DFT results

r2SCAN+rVV10 run on polar o-phase (Pca21) HfO₂ (110) film with 8 layers of metal ions and vacuum on both sides, bulk P along [001], NH-substituted surfaces (3 O replaced per 36 Å² on each) (remark: not checked against measurements) finished: change from the bulk in the spacing between cation layers 1 and 2 (counted from the surface, mean of both faces) = -6.0 %, change from the bulk in the spacing between cation layers 2 and 3 (counted from the surface, mean of both faces) = -0.7 %, change from the bulk in the spacing between cation layers 3 and 4 (counted from the surface, mean of both faces) = 1.8 %, change from the bulk in the spacing between cation layers 4 and 5 (counted from the surface, mean of both faces) = -0.7 %